Simulation summary

Calculations on a substitutional Si impurity at the Ge site (next to 5 Ge, 2 Mo and 3 W) in WMo4Ge10 (Fmmm) (1 in 30) with GGA-PBEsol yield a substitution energy E_sub of -0.47 eV.